DFT results

rhombohedral BaSnTe2 (R-3m, rhombohedral) by GGA-PBEsol -> calculated density 5.801 g cm⁻³, mean nearest-neighbour distance 3.270 angstrom, cell parameter a 4.668 angstrom, unit-cell edge length c 23.26 angstrom, ⟨d_NN⟩ (Ba site, 6-fold coordination) 3.429 angstrom
tetragonal In3NSb2 (I-4m2, tetragonal) by GGA-PBEsol -> density of states within about 0.2 eV of the Fermi energy 0.327 states/eV per atom
ilmenite-type zinc metastannate (R-3, rhombohedral), [0001] axis strained by +3.6%, remaining dimensions unchanged by GGA-PBEsol (remark: without LO-TO splitting) -> ω_max(Γ) 582 cm^-1
monoclinic AgSeO3 (P2_1/m, monoclinic) by GGA-PBEsol (remark: without LO-TO splitting) -> ω_max(Γ) 767 cm^-1
orthorhombic AgAlSTe (I2_12_12_1, orthorhombic) by r²SCAN -> conduction-band effective mass 0.22 m0
monoclinic Ga2CrN3 (C2/m, monoclinic) by GGA-PBEsol -> calculated density 7.037 g cm⁻³, mean nearest-neighbour distance 2.081 angstrom, cell parameter a 13.04 angstrom, unit-cell parameter b 2.968 angstrom, unit-cell edge length c 2.920 angstrom, β (conventional cell) 102.9 °
tetragonal Nb2Al3 (P4/m, tetragonal) by r²SCAN -> bulk resistivity at room temperature 28.0 μΩ·cm
tetragonal Au4Zn (I4/mmm, tetragonal) by PET-OMat-S (machine-learned potential) -> average volume per atom 17.2 Å³/atom
AuMgCu2 (P4/mmm) by r²SCAN -> phonon contribution to the basal-plane electrical resistivity at 300 K 4.242 μΩ·cm, phonon-limited resistivity along the c axis at 300 K 4.028 μΩ·cm, electron-phonon coupling constant λ 0.245, electron mean free path at 300 K 19.91 nm
monoclinic Na3LaAc2Te6 (C2/m, monoclinic) by r2SCAN+D3(BJ) -> ΔH_f -1.67 eV/atom
Cu3Al (R-3m) by r²SCAN (remark: doubtful) -> density of states within about 0.2 eV of the Fermi energy 0.267 states/eV per atom, average electron speed at the Fermi level 7.951 10⁵ m/s
In5Ga2P5As2 (R3m), +1.5% biaxial strain in the (0001) plane by RS-DDH -> calculated direct band gap 0.644 eV
orthorhombic In2TaAsO8 (Cmmm, orthorhombic) by GGA-PBEsol -> ΔH_f -1.82 eV/atom
monoclinic TiWC (Cm, monoclinic) by PET-OMAD-S (machine-learned potential) (remark: without LO-TO splitting) -> ω_max(Γ) 735 cm^-1
K3H2Br (P-3m1) by LDA -> C33 27.45 GPa, C44 14.10 GPa, Poisson's ratio (Voigt–Reuss–Hill average) 0.243, isotropic aggregate V_P 3.732 km s⁻¹, polycrystalline transverse sound velocity 2.174 km s⁻¹, θ_D from the mean sound velocity 246.5 K
orthorhombic ZrIr2In (Pmmm, orthorhombic) by r2SCAN+SOC (remark: doubtful: it includes the strain energy of another functional's geometry) -> ΔH_f -0.64 eV/atom
Sn2Ge3C (P3m1), +1.2% biaxial strain in the (10-10) plane by HISS -> density of states within about 0.2 eV of the Fermi energy 0.061 states/eV per atom, E_strain 3.502 meV atom⁻¹, mean in-plane stress (negative in compression) 2.164 GPa
RhPt (R-3m) by r²SCAN -> bulk resistivity at room temperature 7.9 μΩ·cm
trigonal Hf2ZrCN2 (P3m1, trigonal) by PET-MAD-S 1.6 (machine-learned potential) -> average volume per atom 12.2 Å³/atom
tetragonal BaCuSn2Ge (I4mm, tetragonal) by LDA (remark: doubtful: it includes the strain energy of another functional's geometry) -> ΔH_f -0.42 eV/atom
PdGa5 (P-62m) by r²SCAN (remark: doubtful) -> density of states within about 0.2 eV of the Fermi energy 0.337 states/eV per atom
orthorhombic Sr3AsSb (Pmmn, orthorhombic) by evGW@r2SCAN -> calculated VBM–CBM gap 1.40 eV
monoclinic K2PbSTe (P2_1/m, monoclinic) by r²SCAN -> cell parameter a 9.109 angstrom, unit-cell parameter b 4.535 angstrom, unit-cell edge length c 9.797 angstrom, calculated density 3.772 g cm⁻³, mean nearest-neighbour distance 2.896 angstrom, β (conventional cell) 104.4 °
orthorhombic Li3VS2Se2 (Cmm2, orthorhombic) by DD-RSH-CAM -> calculated VBM–CBM gap 4.38 eV
L10 MnPd, [001] axis strained uniaxially by +3% by PET-OMat-S (machine-learned potential) (remark: doubtful: it relaxed to a cell whose proportions differ from the given one's by over 8%) -> maximum phonon frequency at Γ (simulation cell) 209.9 cm^-1, E_strain 1.020 meV atom⁻¹, uniaxial stress (tension positive) 0.741 GPa
FeAlO4 (P21/c) by r²SCAN (remark: not the ground state) -> wavenumber of the lowest-lying optical phonon at the Brillouin zone centre (negative if imaginary) 147.9 cm^-1
cubic GaNbF6 (Fm-3m, cubic) by PET-MAD-S 1.6 (machine-learned potential) -> average volume per atom 24.0 Å³/atom
orthorhombic Ta4RhCu (Cmmm, orthorhombic) by r²SCAN (remark: without LO-TO splitting) -> ω_max(Γ) 179 cm^-1
orthorhombic AuSi (Immm, orthorhombic), in the CuSi lattice by MACE-MPA-0 (machine-learned potential) (remark: without LO-TO splitting) -> ω_max(Γ) 598 cm^-1
Mg2Cd3ZnS6 (P-4m2) by PET-MAD-S 1.6 (machine-learned potential) -> ΔH_f -1.14 eV/atom
orthorhombic Sc2GaN3 (Cmcm, orthorhombic) by r²SCAN -> average volume per atom 10.8 Å³/atom
Al4NP2As (R3m) by LDA -> bulk modulus K 95 GPa